{"formula": "VNiGe", "sg": "P21/m", "case": "(001) surface, 13.4 Å film", "xc": "HSE06", "WF [eV]": 4.50}
{"formula": "HfRuFeGa", "sg": "F-43m", "case": "(110)-oriented surface, 8.6 Å film", "xc": "r²SCAN", "total magnetic moment per atom [Bohr magnetons per atom]": 0.42}
{"formula": "ordered Sn₀.₂₅Ge₀.₇₅O₂", "sg": "C2", "xc": "HSE06", "theoretical largest E_g near the Fermi energy [eV]": 4.859, "theoretical energy gap between occupied and unoccupied states [eV]": 4.859}
{"formula": "HfZrRuRh", "sg": "F-43m", "case": "(110) surface, 9.1 Å film", "xc": "r2SCAN+rVV10+SOC", "WF [eV]": 4.29}
{"formula": "NiPt₇Cu", "sg": "Imm2", "xc": "SevenNet-l3i5 (machine-learned potential)", "transverse acoustic velocity v_T in polycrystalline form [km/s]": 1.806, "θ_D from elastic constants [K]": 246.8}
{"formula": "HfTa5W6", "sg": "Immm", "case": "(001) surface, 6.8 Å film", "xc": "PBEsol", "D(E) averaged from about 0.2 eV below to about 0.2 eV above E_F [states/eV per atom]": 0.987}
{"formula": "AsSeCl", "sg": "P63mc", "case": "sheet, 5 layers", "xc": "r2SCAN+D3(BJ)", "mean NN distance [angstrom]": 2.623, "thickness d from the bottommost to the topmost atom [angstrom]": 27.57, "average layer spacing d_avg [angstrom]": 6.119}
{"formula": "ScHfPt₄Si₂", "sg": "Amm2", "xc": "PBEsol", "bulk modulus B [GPa]": 209}
{"formula": "Sc₃Rh₄Ga", "sg": "R-3m", "case": "Al(Ga), 1 in 4", "xc": "HSE06", "D(E) averaged from about 0.4 eV below to about 0.4 eV above E_F [states/eV per atom]": 0.193}
{"formula": "Zr2Nb2Pd", "sg": "I4/mmm", "case": "neutral Zr-on-Pd antisite, 25-atom cell, from the pure elements", "xc": "SevenNet-l3i5 (machine-learned potential)", "formation energy [eV]": 2.37}
{"formula": "ordered In₀.₅Ga₀.₅N", "case": "slab model of the (100) surface, about 8 Å thick ({11-20} on the underlying hexagonal axes)", "xc": "vdW-DF3-opt2", "VBM depth below vacuum [eV]": 5.67}
{"formula": "Rb₂GeClIBr₂", "sg": "Immm", "xc": "PBEsol+D3(BJ)", "volume per atom [Å^3/atom]": 34.9}